Simulation summary

PET-OMat-S (machine-learned potential) gives Mn$_{4}$Be$_{3}$S$_{6}$Se (R3m, No. 160) (remark: without LO-TO splitting) a highest Γ-point phonon frequency of 590 cm-1.
PET-OMAD-S (machine-learned potential) gives Pb2Te3 (C2/c) a formation energy of -0.22 eV/atom.
PET-OMAD-S (machine-learned potential) gives Hf$_{3}$ZrIn$_{2}$C$_{2}$ (P$\bar{3}$m1, No. 164) a V/N of 17.4 Å³/atom.
HSE06 gives Mg3ZnO4 (R-3m) a theoretical smallest direct gap of 5.133 eV.
r²SCAN gives Nb$_{4}$Ga$_{2}$BC (P$\bar{3}$1m, No. 162) a unit-cell parameter a of 5.480 Å, a cell length c of 13.62 Å, a calculated density of 7.509 g/cc and a mean nearest-neighbour distance of 2.351 Å.
SevenNet-l3i5 (machine-learned potential) gives tetragonal TiZnCd2 (P4/mmm) a bulk modulus B of 77 GPa.
HSE06+BSE gives CsKCa$_{2}$Sb$_{2}$ (P4mm, No. 99) (fixed CsKCa$_{2}$Bi$_{2}$ cell) a 50th-percentile optical transition energy of 3.022 eV.
PBEsol predicts that IrRhSi$_{2}$ (P2$_{1}$/m, No. 11) ((010) biaxial strain, ε = -1%) has a strain energy E$_{s}$ of 2.391 meV per atom and an average in-plane stress (tensile positive) of -2.902 GPa.
SevenNet-l3i5 (machine-learned potential) gives Ir$_{4}$Ag$_{3}$ (I4/mmm, No. 139) a lowest zone-center optical phonon frequency (negative if imaginary) of 29.59 cm-1.
PBEsol gives InAl$_{2}$ (P$\bar{3}$m1, No. 164) ((0001) biaxial strain, ε = -3%) (remark: without LO-TO splitting) a highest Γ-point phonon frequency of 253 cm-1.
MACE-MPA-0 (machine-learned potential) gives Ga$_{2}$CuAgO$_{4}$ (P$\bar{6}$m2, No. 187) an elastic constant C$_{44}$ of 26.17 GPa and a ν$_{H}$ of 0.327.
PBEsol gives Rh$_{2}$Pt$_{7}$ (Fmmm, No. 69) a V/N of 14.7 Å³/atom.